Simulation summary

We ran PBE0-D3(BJ)//ωB97X-D3(BJ) on the gas-phase dissociative ionization e⁻ + CoCp(CO)(NCMe) → Co(CO)(NCMe)⁺ + Cp + 2 e⁻ (NCMe: acetonitrile) (remark: not checked against measurements; a ground state's spin is unsure) and found that its thermodynamic threshold energy at 0 K is 8.29 eV.